MgY2HfO6 [R-3, no. 148]
functional: r²SCAN+D3(BJ)-ATM
volume: 12 Å³ per atom

Ba2Ca6ZnAg3 [I4mm, no. 107]
functional: PBEsol
calculated band gap: 0.0 eV

Sc2WB6 [P6/mmm]
functional: r2SCAN
bulk modulus: 245 GPa

Sr2OIBr [Ima2, no. 46], (100) plane strained biaxially by +1.5%, remaining dimensions unchanged
functional: r²SCAN+SOC
energy relative to the unstrained cell: 2.064 meV/atom
mean in-plane stress, positive in tension: 0.687 GPa

GaAl3PAs3 [Amm2, no. 38], +1.5% equibiaxial strain in (001)
functional: PBEsol
remark: without LO-TO splitting
highest zone-center phonon: 397 cm⁻¹

Cd4HgS4Te [Imm2, no. 44], -2% equibiaxial strain in (001)
functional: Stillinger-Weber (force field)
lowest optical phonon at the zone centre (negative if imaginary): 49.90 cm⁻¹

NaCl-type silver iodide
functional: HSE06
calculated band gap: 1.8 eV
experimental value: AgI (phase not stated): band gap = 2.8 eV (298 K)

ZrPdNiGe [F-43m, no. 216]
functional: PBEsol
lowest optical phonon at the zone centre (negative if imaginary): 72.28 cm⁻¹

Na2AsPS4 [P1]
functional: r²SCAN+D3(BJ)
calculated smallest direct gap: 1.719 eV

Ba2Mg2SeS3 [Pmm2], +2% uniaxial strain along [001], other dimensions held
functional: DD-r²SCANH
calculated smallest direct gap: 3.783 eV

Ba2SrGa2AsP3 [Cm, no. 8]
functional: HSE06
remark: doubtful
hole mass (harmonic mean over directions): 0.329 m_e

Ca5SSe4 [Immm, no. 71]
functional: r2SCAN
hole mass (harmonic mean over directions): 0.451 m_e

BiSeBr (bismuth selenobromide) [P6_3mc, no. 186], +1.5% equibiaxial strain in (0001)
functional: HSE06+D3
volume: 33 Å³ per atom

AlB2-type scandium diboride [P6/mmm, no. 191], -0.8% equibiaxial strain in (0001)
functional: HSE06
density of states within about 0.2 eV of the Fermi level: 0.223 states/eV per atom
mean Fermi velocity: 7.424 10⁵ m/s
energy relative to the unstrained cell: 2.280 meV/atom
mean in-plane stress, positive in tension: -4.669 GPa

YAg4Zn2 [I4/mmm, no. 139]
functional: PET-OMat-S (machine-learned potential)
bulk modulus: 84 GPa

Y6AlGaN2 [Fm-3m, no. 225]
functional: HISS
lowest optical phonon at the zone centre (negative if imaginary): 50.64 cm⁻¹

YInNb2O8 [P2, no. 3]
functional: LDA
calculated band gap: 3.1 eV

Lu2ZrN2 [R-3m]
functional: HSE06+D3(BJ)
density of states within about 0.2 eV of the Fermi level: 0.375 states/eV per atom

SnBr2I2 [C2/c, no. 15], P = 1.5 GPa
functional: LDA
remark: without LO-TO splitting
highest zone-center phonon: 250 cm⁻¹

Sr6N2BiSb [Fm-3m, no. 225]
functional: PBEsol
volume: 27 Å³ per atom

TiRhCoZn [F-43m, no. 216], P = 20 GPa
functional: r2SCAN
density of states within about 0.2 eV of the Fermi level: 0.139 states/eV per atom

CsBrF2 [Pnnm, no. 58]
functional: r2SCAN
lattice constant a: 5.874 Å
lattice constant b: 7.701 Å
lattice constant c: 4.917 Å
density: 3.745 g/cm³
mean distance to the nearest neighbour: 2.246 Å
shortest distance from F to its first shell of neighbours: 1.973 Å

BaAu2GaGe [I-4m2, no. 119], (110) plane strained biaxially by -2.25%, remaining dimensions unchanged
functional: HSE06
remark: without LO-TO splitting
highest zone-center phonon: 183 cm⁻¹

InAlSi2 [P4/mmm, no. 123]
functional: PBEsol
elastic constant C13: 56.72 GPa
elastic constant C33: 55.70 GPa
elastic constant C44: 6.50 GPa
Poisson's ratio (Hill average): 0.430
longitudinal speed of sound in a polycrystal: 3.983 km/s
transverse speed of sound in a polycrystal: 1.391 km/s

Y3Sc3PtSi2 [P-62m, no. 189]
functional: r2SCAN
formation energy: -0.8 eV per atom

PtGeSe2Te2 [P-1, no. 2]
functional: r²SCAN-L
remark: doubtful: it includes the strain energy of another functional's geometry
formation energy: -0.2 eV per atom

Cu2ZnSnS3Se [P1], +1% uniaxial strain along [010]
functional: GW (G0W0@HSE06)
calculated band gap: 1.0 eV

pilsenite (Bi4Te3)
functional: PBEsol
formation energy: -0.2 eV per atom

WVMo2S8 [P-6m2, no. 187]
functional: r²SCAN+D3(BJ)
density: 5.314 g/cm³
mean distance to the nearest neighbour: 2.389 Å
lattice constant a: 3.169 Å
lattice constant c: 24.55 Å
mean distance from the V site to its 6 nearest neighbours: 2.352 Å

NaAgF2 [P2_1/m, no. 11], [100] axis strained uniaxially by +2%
functional: r²SCAN+D3(BJ)
remark: without LO-TO splitting
highest zone-center phonon: 322 cm⁻¹

Ca2Ga3 [Immm]
functional: MACE-MPA-0 (machine-learned potential)
shear modulus (Hill average): 27.04 GPa
Young's modulus (Hill average): 65.64 GPa
Poisson's ratio (Hill average): 0.214
longitudinal speed of sound in a polycrystal: 4.252 km/s
transverse speed of sound in a polycrystal: 2.566 km/s
elastic Debye temperature: 295.3 K

TaSi [I41md], on the lattice of TaAs
functional: r2SCAN
density of states within about 0.2 eV of the Fermi level: 0.821 states/eV per atom
mean Fermi velocity: 2.384 10⁵ m/s